Computed values

As1 Ca1 O6 Rh1 in P-31c, No. 163 by r2SCAN meta-GGA → n(O 2p) per atom summed over filled states 4.9, centre of gravity of the occupied O 2p states with respect to the Fermi energy -3.56 eV
Ga2 Sn2 Ti5 in P2₁/c, No. 14 by r2SCAN meta-GGA → total spin mag. moment incl. SO coupling 1.82 μB per formula unit
BaCeMnN4 in P21/m by r2SCAN meta-GGA → local magnetic moment on Ce 0.39 μ_B, local magnetic moment on Mn 0.56 μ_B
Ba6 Li2 O40 P12 Pb3 in P-1, No. 2 by r²SCAN shifted to the HSE06 gap → refractive index at 589 nm for light polarized at 31° to b 1.71, refractive index (589 nm, 37° from c) 1.72, refractive index at 589 nm for light polarized at 45° to a 1.73
Cl6 Fr2 Na1 V1 in Fm-3m, No. 225 by r²SCAN+U+rVV10 → Js 0.084 T
Ga1 Mn8 Nb3 in R3m, No. 160 by r2SCAN meta-GGA → normalized volume derivative of the magnetic moment, (V/M)(dM/dV) 2.09, bulk modulus 85.3 GPa
Bi1 In1 O6 Pb1 in P4₂nm, No. 102 by r2SCAN meta-GGA → formation energy -1.19 eV/atom
CoPd2Se4 in Imma by r2SCAN meta-GGA → formation energy -0.35 eV/atom
Ga1 Nb6 Pt1 in I4/mmm, No. 139 by r2SCAN meta-GGA → lightness (L*) 81, a* value 0.00, CIELAB yellow-blue coordinate b* 3, colour coordinate C* (CIELAB) 3
Hf2TiNiRh2Al3 in Amm2 by r2SCAN meta-GGA → lightness (L*) 79, a* value -1, CIELAB yellow-blue coordinate b* 2, colour coordinate C* (CIELAB) 2
Ag1 Al12 Sc4 in Im-3m, No. 229 by r2SCAN meta-GGA → lightness (L*) 83, a* value 0.00, CIELAB yellow-blue coordinate b* 7, colour coordinate C* (CIELAB) 7
C14H24FeKN8 in I4/m by r²SCAN+rVV10 → E_hull 189 meV per atom, cohesive energy Ec 4.41 eV/atom, density 1.48 g/cm^3
In3 Ni5 Sn2 in Cmcm, No. 63 by r2SCAN meta-GGA → mean Bader charge on nickel atoms -0.34 e, mean Bader charge on indium atoms 0.34 e, mean Bader charge on tin atoms 0.35 e
Cl6 In1 Pb1 Rb1 in P-31c, No. 163 by HSE06 hybrid DFT → computed band gap Eg 4.70 eV
Bi2 O8 Ta1 Y1 in Cmmm, No. 65 by r2SCAN meta-GGA → principal component of the electric field gradient at the yttrium site 12.3 ×10²¹ V/m², asymmetry parameter of the electric field gradient at Y 0.19, principal component of the electric field gradient at the bismuth site -13.5 ×10²¹ V/m², asymmetry parameter of the electric field gradient at Bi 0.40, magnitude of CQ(Bi) 138 MHz, highest NQR transition frequency for Bi 22.7 MHz
As1 Ni2 Se2 in P6₃/mmc, No. 194 by r²SCAN+rVV10 → ε′(633 nm) 2.2, absorptive part ε2 of the complex permittivity for 633 nm light 27
Rb5NpO6 in C2/m by r2SCAN meta-GGA → second-order elastic constant C44 9.1 GPa, second-order elastic constant C55 23.8 GPa, second-order elastic constant C66 17.1 GPa, second-order elastic constant C15 8.7 GPa, second-order elastic constant C25 -2.2 GPa, second-order elastic constant C35 3.2 GPa
Al2 Ge2 O7 in C2/c, No. 15 by r2SCAN meta-GGA → n(Al 3p) per atom summed over filled states 0.7, normalized first moment of the occupied Al 3p projected density of states about the VBM -3.62 eV, n(Ge 4s) per atom summed over filled states 0.5, normalized first moment of the occupied Ge 4s projected density of states about the VBM -7.51 eV, n(Ge 4p) per atom summed over filled states 1.0, normalized first moment of the occupied Ge 4p projected density of states about the VBM -4.21 eV
S3 Sb16 in R-3m, No. 166 by r²SCAN+rVV10 → average atomic basin volume of antimony from Bader analysis 29.5 Å3, average atomic basin volume of sulfur from Bader analysis 25.7 Å3
Sc2 Sn3 Y3 in P6₃/mcm, No. 193 by r2SCAN meta-GGA → dNN(Y–Sn) 3.06 angstrom, dNN(Sc–Sn) 3.11 angstrom
C3 Cr4 Ge3 V2 in C2/c, No. 15 by r2SCAN meta-GGA → dNN(Cr–C) 2.01 angstrom, dNN(V–C) 2.03 angstrom, dNN(Cr–Ge) 2.57 angstrom
I4 In1 Li1 in P2₁/c, No. 14 by r²SCAN+rVV10 → mh* along b 1.2 m₀, hole effective mass mh* at 4° from [100] 3.3 m₀, hole mass 4° off the ab-plane normal 5.6 m₀
Au4 Ba2 Ga3 Sn1 in P-4m2, No. 115, 119Sn Mössbauer parameters by r2SCAN meta-GGA → Sn isomer shift δ (vs. CaSnO₃ or SnO₂) 2.06 mm/s, ΔEQ(Sn) 0.98 mm/s, principal component of the electric field gradient at the tin site -11.8 ×10²¹ V/m², asymmetry parameter of the electric field gradient at Sn 0.00
B6 Ni20 Ta3 in Fm-3m, No. 225 by r2SCAN meta-GGA → reflectivity (450 nm) 50 %, reflectivity (550 nm) 56 %, reflectivity (633 nm) 60 %, reflectivity (650 nm) 60 %